Crystal & Space group & System & Functional & Shortest Bi–F bond length, q = -1 [Å] & Magnitude of the Bi displacement from its lattice site for defect charge -1 [Å] & Shortest Bi–F bond length, q = -2 [Å] & Magnitude of the Bi displacement from its lattice site for defect charge -2 [Å] \\
\hline
α-AlF3 & R-3c & Bi on Al's site & HSE06 hybrid DFT & 2.20 & 0.45 & 2.13 & 0.86 \\